Calculated properties

Q: What does r²SCAN give for Mg-doped AlSb (F-43m, 5.4×10²⁰ cm⁻³, 3.12% of Al sites substituted) (periodic array of neutral dopants, at the undoped r2SCAN+rVV10 lattice, no spin-orbit coupling) (remark: the same calculation in HSE06 missed its lab check)?
A: The optical effective mass of the holes is 0.434 m_e and the unscreened plasma energy is 1.30 eV.

Task: estimate the r²SCAN result for Si3Ge (P-4m2) doped with boron to 3.8×10²⁰ cm⁻³ (1.04% of the silicon sites) (ordered alloy, periodic array of neutral dopants, site beside 4 Si, at the undoped r2SCAN lattice, site symmetry -42m, no spin-orbit coupling) (remark: the same calculation in HSE06 missed its lab check; another form is close in energy, and other methods may prefer it).
Answer: optical effective mass of the holes 0.325 m_e and unscreened plasma energy 1.26 eV